DFT results

Task: estimate the TASK result for Ti on In's site with added H near the interface of amorphous Al2O3 on bixbyite In2O3(001) (3.7 Å into the bixbyite In2O3 from interface 1) (remark: one site in one model; shallow levels aren't counted).
Answer: charge state stable throughout the bixbyite In2O3 bandgap 2 e